orthorhombic Al₃PAs₂ (C222₁) by HSE (remark: doubtful: it includes the strain energy of another functional's geometry) => ΔE vs. I-4m2 order -1.983 meV/atom